Calculated properties

Q: What does DFT (PBEsol) give for KLaTi2O6 (space group C2/m) (remark: doubtful)?
A: The electron band mass is 1.74 m0.

Task: estimate the r2SCAN+rVV10 result for Ag7 Au1 (space group C2/m).
Answer: atomic volume 17.0 A^3/atom

Task: estimate the BEEF-vdW result for Cu2 Hf1 In2 Ni2 Ti1 (space group I-4).
Answer: atomic volume 16.3 A^3/atom

Task: estimate the HSE06 hybrid DFT result for Ca1 N6 (space group Fddd).
Answer: calculated Eg^dir 4.772 eV

Task: estimate the EAM (force field) result for Al6 Cu1 Ni3 (space group P3m1) (remark: without LO-TO splitting).
Answer: ω_max(Γ) 314 1/cm

Task: estimate the MEAM (force field) result for Co7 Mn1 (space group Im-3m).
Answer: lowest optical phonon frequency at Γ (imaginary shown as negative) 49.57 1/cm

Q: What does GFN1-xTB (tight binding) give for RuO2 (space group P42/mnm) (+1% biaxial strain in the (110) plane, other dimensions held)?
A: The total energy per atom referenced to zero strain is 2.767 meV/atom and the average in-plane stress (σxx + σyy)/2 (tensile > 0) is 3.980 GPa.

Task: estimate the r2SCAN meta-GGA result for S7 Se1 Sn3 Ti1 (space group R3m) (+2% [0001] uniaxial strain, lateral dimensions fixed) (remark: doubtful).
Answer: direction-averaged hole mass mh (harmonic mean) 1.463 m0

Q: What does RS-DDH give for zirconium molybdate (space group C2/m) (+1.6% [001] uniaxial strain, lateral dimensions fixed)?
A: The calculated energy gap is 4.87 eV.

Q: What does r2SCAN meta-GGA give for Mo1 N3 Ti2 (space group Immm) (external pressure of 12 GPa)?
A: The DOS within ~0.2 eV of EF is 0.399 states/eV per atom.

Task: estimate the MS0 result for Fe1 Nb1 O6 Pb2 (space group Fm-3m) (fixed Pb2AlNbO6 cell).
Answer: net spin moment 0.10 μB/atom

Q: What does DFT (PBEsol) give for Au3 Cs1 K2 Sb2 (space group R-3m)?
A: The direction-averaged hole mass mh (harmonic mean) is 0.326 m0, the arithmetic mean of the Voigt and Reuss shear moduli is 11.61 GPa, the Hill Young's modulus EH is 29.61 GPa, the elastic tensor component C11 is 34.01 GPa and the elastic tensor component C12 is 13.32 GPa.